First-principles data

DFT-r2SCAN predicts that an O atom (bonded to 2 In and 1 Ga; 2.62 Å from the defect) at interstitial H (charge -1; as H on metal; nearest metals In at 1.9 Å, In at 2.0 Å, Ga at 2.7 Å, In at 3.1 Å and Zn at 3.2 Å) in non-crystalline In–Ga–Zn oxide with [In]:[Ga]:[Zn] = 2:3:1 (remark: such values missed their lab check; a learned potential made the glass; usually not the lowest form at this charge; includes a lasting rearrangement of the glass) has a ¹⁷O C_Q of 4.84 MHz and an electric field gradient asymmetry parameter of 0.68.